1. [BF(OH)3]⁻ anion in water, tetrahedral geometry, singlet state: ωB97M-V/SMD//B3LYP-D4 with no outer waters intrinsic atomic orbital charge on B 0.96 e, intrinsic atomic orbital charge on the F ligand -0.58 e, mean intrinsic atomic orbital charge per hydroxide ligand -0.46 e, intrinsic atomic orbital charge on the most positive H 0.389 e